Simulation summary

hydroxylated α-Al2O3(0001) (15.3 bridging OH/nm²), Ru atom (in a molecule with no bond to the surface; bonded to 7 C) of intact adsorbed tricarbonyl(1,3-cyclohexadiene)ruthenium, surface concentration Γ = 0.73 nm⁻²; PBEsol ΔSCF on r²SCAN+rVV10 geometries (remark: not checked against measurements; less sure for a transition metal in a compound); core-level Ru 3d5/2 binding-energy shift (relative to Ru bonded to 7 C in gaseous Ru(chd)(CO)3): -0.88 eV
Si(111), with one Cl on each top Si atom, Ru atom (in O2Ru; bonded to 2 O, and to Cl of the surface) of reacted RuO4 (split into ClO2Ru (with Cl from the slab, on Si) and 2 × O (on Si)), coverage 0.87 per nm²; r²SCAN ΔSCF on r²SCAN+rVV10 geometries (remark: not checked against measurements; other products may be lower; less sure, as electrons probably drifted into a level that the hole pulls down; less sure for a transition metal in a compound); core-level Ru 3d5/2 binding-energy shift (relative to Ru bonded to 4 O in gaseous RuO4): -7.91 eV; final-state (screening) part of the Ru 3d5/2 shift (relative to Ru bonded to 4 O in gaseous RuO4): -3.42 eV
adsorbate-free Ir (111) facet, Ru atom (bonded to 6 C, and to 4 Ir of the surface) of intact adsorbed RuCp2, surface concentration Γ = 0.98 nm⁻²; PBEsol ΔSCF on r²SCAN+rVV10 geometries (remark: not checked against measurements; partly dissociated, with a bond stretched by over 18%; at best metastable, as a reacted form is lower; less sure for a transition metal in a compound); core-level Ru 3d5/2 binding-energy shift (relative to Ru bonded to 10 C in gaseous RuCp2, after adding the adsorbate-free surface's work function): -0.19 eV
GaN(10-10) (clean surface), Ru atom (bonded to 9 C, and to Ga of the surface) of intact adsorbed RuCp2, surface concentration Γ = 1.01 nm⁻²; HSE06 ΔSCF on r²SCAN+rVV10 geometries (remark: not checked against measurements; partly dissociated, with a bond stretched by over 18%; less sure for a transition metal in a compound); core-level Ru 3d5/2 binding-energy shift (relative to Ru bonded to 10 C in gaseous RuCp2): -0.45 eV
RuAl(110) (clean surface), surface Ru atom (bonded to 6 Al and 4 Ru, and to 2 C of the adsorbate; 0.2 Å above the adsorbate-free surface's top heavy atom; one of 3 alike) beside intact adsorbed (benzene)(1,3-cyclohexadiene)ruthenium, surface concentration Γ = 1.00 nm⁻²; RPBE ΔSCF on r²SCAN+rVV10 geometries (remark: its lab check passed, but had no case like this; partly dissociated, with a bond stretched by over 18%; at best metastable, as a reacted form is lower); core-level Ru 3d5/2 binding-energy shift (relative to the substrate's own line): 0.31 eV